Q: What does LDA give for Li2CN2 (dilithium cyanamide) [I4/mmm] (-1% (001) biaxial strain)?
A: The static dielectric constant is 5.0.

Q: What does PBEsol give for Ba2TiSnO6 [Fm-3m] (-2.25% (001) biaxial strain)?
A: The static dielectric constant is 30.8.

Q: What does PBEsol give for UCd2O5 [C2/c] (+3% (001) biaxial strain)?
A: The static dielectric constant is 15.6.

Q: What does PBEsol give for SiO2 (silicon(IV) oxide) [I41/amd]?
A: The static dielectric constant is 8.9.
Experiment gives SiO2 (amorphous, fused silica) a static permittivity of 4 (DC).

Q: What does PBEsol give for AlGa2N3 [Cmc21]?
A: The static dielectric constant is 9.7.

Task: estimate the PBEsol result for Mg2SrUO6 [R-3].
Answer: static dielectric constant 12.7

Q: What does PBEsol give for NaBeAs [P4/nmm]?
A: The static dielectric constant is 13.7.

Task: estimate the PBEsol result for Zr2PtNiSi2 [R3m] (remark: doubtful).
Answer: static dielectric constant 23.0

Task: estimate the PBEsol result for Rb2Sb2TeSe3 [P1] (remark: doubtful).
Answer: static dielectric constant 16.8

Q: What does r2SCAN give for weberite-type La3NbO7 [Pnma] (-2.4% (100) biaxial strain)?
A: The static dielectric constant is 41.3.

Q: What does PBEsol give for Al2PAs [R3m] (remark: doubtful: it relaxed to a cell whose proportions differ from the given one's by over 8%)?
A: The static dielectric constant is 11.0.

Q: What does PBEsol give for KNaTa2O6 [Amm2] (+3% (100) biaxial strain)?
A: The static dielectric constant is 36.9.